Simulation summary

Crystal	Space group	Functional	Theoretical Eg,dir^TASK − Eg,fund^TASK [eV]
Ca2HfO4	Pbca	TASK	0.12
low-pressure BMg3N3	-	TASK	0.00
Ca2NbO6Sc	P2_1/c	TASK	0.00
KLaO3Pd	C2/m	TASK	0.61
La3O6Y	R-3	TASK	0.02
BeCdGe2N4	I-4	TASK	0.00
GeSi7	P-43m	TASK	0.00
GeIn2MgN4	Pmn2_1	TASK	0.00